Calculated properties

formula & system & functional & ¹⁴N Fermi contact hyperfine constant [MHz] & dipolar hyperfine coupling T of ¹⁴N (A∥ = A$_{iso}$ + 2T) [MHz] & ¹⁴N nuclear quadrupole coupling constant [MHz] & ∫(ρ↑ − ρ↓) dV over the atom's Voronoi cell [electrons] \\
\hline
AlN & substitutional calcium on the aluminum site neighboring substitutional oxygen on the nitrogen site (Ca$_\text{Al}$–O$_\text{N}$), charge +1, spin 1/2, about C1 symmetry, nucleus: N with 3 Al at 1.90 to 1.94 Å and 1 Ca at 2.22 Å, with the most spin & PBEsol on HSE06 geometries & 14.9 & 24.9 & 3.31 & 0.533 \\